DFT results

AcS2H (space group No. 14)
functional: r2SCAN+rVV10
occupied S 3p band centre relative to the VBM: -1.50 eV